{"compound": "(310) MnCo surface", "space_group": "Pm-3m", "method": "r²SCAN", "work function Φ [eV]": 3.97}
{"compound": "BiScO4", "space_group": "P2/c", "method": "r2SCAN, without spin-orbit coupling, over all directions", "conduction-band effective mass [m_0]": 0.45}
{"compound": "Ca2AuN", "space_group": "Cmcm", "method": "r²SCAN", "compression modulus [GPa]": 65}
{"compound": "pyrochlore Sm2Sn2O7", "method": "HSE06, with a core hole and no reference", "mean O 1s BE (HSE06 with a core hole) [eV]": 526.54}
{"compound": "Mn2InMo3Se8", "space_group": "R-3m", "method": "r²SCAN", "remark": "the magnetic order is undecided", "net magnetization [Bohr magnetons per atom]": 0.50}
{"compound": "(101) HfNi2Al5 surface", "space_group": "I4/mmm", "system": "non-spin-polarized", "method": "r2SCAN+rVV10", "work function Φ [eV]": 4.55}
{"compound": "SrCl2·6H2O", "space_group": "P321", "method": "r2SCAN+rVV10", "net magnetization [Bohr magnetons per atom]": 0.00}
{"compound": "Nd3GaTe2", "space_group": "C2/m", "method": "HSE06", "remark": "4f moments left out", "net magnetization [Bohr magnetons per atom]": 0.00}